Crystal  Symmetry  Theory  Permittivity at 633 nm (ε1)  Permittivity at 633 nm (ε2)
Sc3ZrIr4  R-3m  DFT (r2SCAN)  -5.7  13
In₄PtIrY₂  Amm2, no. 38  DFT (r2SCAN)  0.25  19
Ba2CaAl2Ge2  Immm  DFT (r2SCAN)  9.9  18
BiYCeO₂  I4mm, no. 107  DFT (r2SCAN)  3.2  2.8
AlAu₄Sc₂Ca  R3̄m, no. 166  DFT (r2SCAN)  -8.1  18
PtRh₃Sc₄  R3̄m, no. 166  DFT (r2SCAN)  -5.9  9.7
La₅AsSe₄  I4/mmm, no. 139  r²SCAN+rVV10  1.2  2.9
AuNiMn₂N  P4/mmm, no. 123  DFT (r2SCAN)  5.1  16
NiPtP  P21/m  DFT (r2SCAN)  -1.5  18
Pd₉Zr₂Ge  P4/mmm, no. 123  DFT (r2SCAN)  14  32
AuPdNb₃  I4mm, no. 107  DFT (r2SCAN)  3.7  27
RhThSiH  P4/nmm, no. 129  DFT (r2SCAN)  6.7  18
EuHfRh2  P4/mmm  DFT (r2SCAN)  -3.1  13
V4W4Mo3  I4/mmm  DFT (r2SCAN)  -2.1  25
RuCuSr₂O₆  I4/m, no. 87  r²SCAN+U  6.3  5.9
La₄As₂TeSe  P2/m, no. 10  r²SCAN+rVV10  6.3  1.4
LaNiRhSi2  P4/nmm  DFT (r2SCAN)  3.6  14
NiAs-type CrTe  P6₃/mmc, no. 194  DFT (r2SCAN)  1.1  4.1
In₄AuAg₃Sr₂  P4̄m2, no. 115  DFT (r2SCAN)  -15  12
Sn₂Y₆SbTe₃  C2/m, no. 12  r²SCAN+rVV10  6.5  11
GaAu₂  Cmc2₁, no. 36  DFT (r2SCAN)  -23  32
Y4CBi2  I4/mmm  r²SCAN+rVV10  5.8  5.5
HoIr2Si2  P4/nmm  DFT (r2SCAN)  -0.94  17
Au₅Ag₆Pt  C2/m, no. 12  DFT (r2SCAN)  -10  7.6
TaNiTe2  Pmna  r²SCAN+rVV10  9.3  13
Pd₁₀SrBa  Pmmm, no. 47  DFT (r2SCAN)  -8.1  17
Pd₄Ca₂Ge₃  Cmce, no. 64  DFT (r2SCAN)  -8.1  14
L12 CuPt₃  -  DFT (r2SCAN)  -18  23
Li8CdTl3  Cm  DFT (r2SCAN)  -7.5  9.1
Sr2AgGe2  C2/m  DFT (r2SCAN)  7.1  11
Ga₂ZnRh₅Y₂  P4/mbm, no. 127  DFT (r2SCAN)  -4.3  20
In₄RhNiSr₂  Amm2, no. 38  DFT (r2SCAN)  -2.7  13